SrAg$_{3}$Ge [P4/nmm] by DFT (r2SCAN) → spectral position of the reflectivity minimum 690 nm, dip reflectance 57 %
CaPtGeSi$_{2}$ [I4mm] by DFT (r2SCAN) → spectral position of the reflectivity minimum 500 nm, dip reflectance 46 %
CuAg$_{2}$Zn$_{5}$ [I4/mmm] by DFT (r2SCAN) → spectral position of the reflectivity minimum 470 nm, dip reflectance 64 %
LaMg8Ni4 [I4/mmm] by DFT (r2SCAN) → spectral position of the reflectivity minimum 610 nm, dip reflectance 54 %
Y$_{4}$AuPSe$_{2}$ [P2/m] by DFT (r2SCAN) → spectral position of the reflectivity minimum 580 nm, dip reflectance 24 %
AuHfN [R-3m] by DFT (r2SCAN) → spectral position of the reflectivity minimum 430 nm, dip reflectance 37 %
BaAuAl$_{2}$ [R3m] by DFT (r2SCAN) → spectral position of the reflectivity minimum 410 nm, dip reflectance 36 %
FeNi$_{2}$Zn [Cmmm] by DFT (r2SCAN) → spectral position of the reflectivity minimum 690 nm, dip reflectance 53 %
ScHfZr$_{2}$As$_{4}$ [P2/m] by DFT (r2SCAN) → spectral position of the reflectivity minimum 650 nm, dip reflectance 35 %
Ti$_{2}$PtC [R-3m] by DFT (r2SCAN) → spectral position of the reflectivity minimum 620 nm, dip reflectance 40 %
NbNiP$_{2}$ [P6$_{3}$/mmc] by DFT (r2SCAN) → spectral position of the reflectivity minimum 440 nm, dip reflectance 37 %
ZrRh$_{2}$Ir [P4/mmm] by DFT (r2SCAN) → spectral position of the reflectivity minimum 530 nm, dip reflectance 45 %
CaHfSb$_{2}$ [R-3m] by r2SCAN+rVV10 → spectral position of the reflectivity minimum 520 nm, dip reflectance 31 %
SrZn2Ge2 [P4/nmm] by DFT (r2SCAN) → spectral position of the reflectivity minimum 710 nm, dip reflectance 42 %
ordered Sc$_{3}$PSe$_{0.5}$S$_{1.5}$ [C2/m] by DFT (r2SCAN) → spectral position of the reflectivity minimum 590 nm, dip reflectance 14 %
Sc$_{3}$PdZn$_{2}$ [P-3m1] by DFT (r2SCAN) → spectral position of the reflectivity minimum 460 nm, dip reflectance 35 %